DFT results

We ran r2SCAN+D3(BJ)-ATM+SOC on the (10-10) face of Rh5W (space group #189) (4.1 Å thick film) and found that its density of states within about 0.2 eV of the Fermi energy is 1.461 states/eV per atom.

When the (11-20) surface of SrLaIr2Ga2 (space group P-3m1) (4.3 Å film) is calculated with r2SCAN (remark: doubtful), the density of states within about 0.2 eV of the Fermi energy is 0.560 states/eV per atom.

When the (110) face of AuPdLaCa (space group #216) (10.2 Å thick film) is calculated with rMS-RPBEl, the density of states within about 0.2 eV of the Fermi energy is 0.791 states/eV per atom.

When LaRu (space group P63/mmc) is calculated with SOGGA, the density of states within about 0.2 eV of the Fermi energy is 0.536 states/eV per atom and the ⟨vF⟩ is 5.741 10⁵ m/s.